Calculated properties

compound & case & functional & result \\
\hline
gaseous ZrF2Cl⁻ & singlet, anion of: chlorodifluorozirconium & ωB97X-D3(BJ) & net atomic charge of zirconium in the Hirshfeld scheme 0.04 e; per-atom F Hirshfeld charge -0.34 e; net atomic charge of chlorine in the Hirshfeld scheme -0.36 e \\
gaseous Zr(MeCp)2(OMe) & name: methoxobis(methylcyclopentadienyl)zirconium & ωB97X-D3(BJ) & net atomic charge of zirconium in the Hirshfeld scheme 0.41 e; least positive Hirshfeld charge on one methylcyclopentadienyl ligand -0.08 e; most positive Hirshfeld charge on one methylcyclopentadienyl ligand -0.07 e; methoxo ligand charge (Hirshfeld) -0.25 e; integrated spin density on the Zr atom (Hirshfeld partitioning) 0.77; lowest Hirshfeld spin population on one methylcyclopentadienyl ligand 0.11 \\